Simulation summary

Calculations on a (110)-oriented Zr2Fe surface (#140) (Zr termination above 2 Fe) with DFT-r2SCAN yield a workfunction of 3.5 eV.

Calculations on the (10-10) surface of TaCrSi (P-62m) (ending in Ta over Si) with DFT-r2SCAN yield a workfunction of 4.5 eV.

With DFT-r2SCAN, we obtain for a (10-12)-oriented Zr4Al3C6 surface (#194) (Al termination above Zr (out of 3 Zr), C (out of AlC2), Al, C (out of 4 C), AlC (out of AlC2), Zr (out of 3 Zr), C, a half-occupied layer of C, Zr, Al, 2 Zr (out of 3 Zr), C (out of AlC2), Al, 3 C (out of 4 C), AlC (out of AlC2), 2 Zr (out of 3 Zr) and C) a workfunction of 3.7 eV.

Calculations on a (001)-oriented Pt5P2 surface (#15) (Pt termination above Pt and P) with DFT-r2SCAN yield a workfunction of 4.8 eV.

Calculations on a (111)-oriented CsCl-type ScAg surface (Sc termination above Ag) with DFT-r2SCAN yield a workfunction of 2.8 eV.

With DFT-r2SCAN, we obtain for a (100)-oriented HfRh3B surface (#221) (HfRh termination above Rh2B) a workfunction of 4.3 eV.

Calculations on a (0001)-oriented YZnGa surface (#194) (ZnGa termination above Y) with DFT-r2SCAN yield a workfunction of 4.4 eV.

Calculations on the (210) surface of CuTe2 (Pa-3) (ending in Cu over 2 Te) with DFT-r2SCAN yield a workfunction of 5.1 eV.

With DFT-r2SCAN, we obtain for a (100)-oriented TiIrGe surface (#62) (Ti termination above Ir) a workfunction of 3.6 eV.

With DFT-r2SCAN, we obtain for a (101)-oriented Eu2In surface (#62) (Eu termination above In and 2 Eu) a workfunction of 3.0 eV.

Calculations on a (101)-oriented UNi2Ge2 surface (#139) (Ni termination above Ge) with DFT-r2SCAN yield a workfunction of 4.7 eV.

Calculations on a (100)-oriented La5Zn2Sn surface (#140) (2 La termination above Zn) with DFT-r2SCAN yield a workfunction of 2.8 eV.

With DFT-r2SCAN, we obtain for a (131)-oriented MgPd5 surface (#65) (MgPd5 termination above MgPd5) a workfunction of 4.8 eV.

With DFT-r2SCAN, we obtain for the (1-11) surface of Ti8GeSi7 (P-1) (ending in GeSi3 over 4 Ti) a workfunction of 4.4 eV.

With DFT-r2SCAN, we obtain for the (10-10) surface of Mg2MoB6 (P6/mmm) (ending in MgB2 over MoB2) a workfunction of 4.2 eV.

Calculations on a (001)-oriented GdTe2 surface (#129) (Te termination above Gd) with r2SCAN+rVV10 yield a workfunction of 4.9 eV.

Calculations on the (201) surface of lautite (CuAsS) (Pnma) (ending in Cu over As) with DFT-r2SCAN yield a workfunction of 4.6 eV.

With DFT-r2SCAN, we obtain for a (101)-oriented HfZrMnRh surface (#99) (Mn termination above Hf) a workfunction of 4.0 eV.

Calculations on a (0001)-oriented Zr5Sn3 surface (#193) (a half-occupied layer of Zr termination above Zr3Sn3) with DFT-r2SCAN yield a workfunction of 3.3 eV.

With DFT-r2SCAN, we obtain for the (10-1) surface of CaMn2Bi2 (P21/m) (ending in Bi over Mn) a workfunction of 3.5 eV.

Calculations on a (0001)-oriented YAg2Zn3 surface (#191) (a half-occupied layer of Zn termination above YAg2) with DFT-r2SCAN yield a workfunction of 3.6 eV.

Calculations on a (11-21)-oriented SmZnTl surface (#194) (a half-occupied layer of ZnTl termination above Sm) with DFT-r2SCAN yield a workfunction of 3.6 eV.

Calculations on a (10-11)-oriented BaPtSb surface (#187) (Sb termination above Ba) with r2SCAN+rVV10 yield a workfunction of 3.8 eV.

With DFT-r2SCAN, we obtain for a (10-10)-oriented GdFe4B surface (#191) (FeB termination above 4 Fe) a workfunction of 4.4 eV.